Simulation summary

Cd3Zn5S6Te2 in P3m1, no. 156 by SevenNet-0+D3(BJ) (machine-learned potential) -> average volume per atom 24 A^3/atom
TiNbPd8 in P4/m, at 2 GPa by PET-MAD-S 1.6 (machine-learned potential) -> average volume per atom 15 A^3/atom
Co-Zn compound Co3Zn4 in R-3m, no. 166 by HISS (remark: doubtful: the cells may differ in a second way, such as a distortion that only some of them made, so their differences needn't come from the stated change) -> average volume per atom 14 A^3/atom
Mg-Ta-Ru compound MgTaRu2 in P4/mmm, no. 123 by SevenNet-0 (machine-learned potential) -> average volume per atom 16 A^3/atom
Ba2NbMoO6 in Fm-3m, at 5 GPa by r²SCAN (remark: not the ground state; doubtful) -> average volume per atom 13 A^3/atom
Sc-Co-Pt compound Sc3CoPt2 in P4/mmm, no. 123, +1.5% biaxial strain in the (001) plane by CHGNet 0.3.0 (machine-learned potential) -> average volume per atom 17 A^3/atom
V-Cr-Fe compound V4CrFe3 in P4/mmm, no. 123 by PBEsol -> average volume per atom 11 A^3/atom
Li8SnGeO8 in Amm2, no. 38 by PET-MAD-S 1.6 (machine-learned potential) -> average volume per atom 10 A^3/atom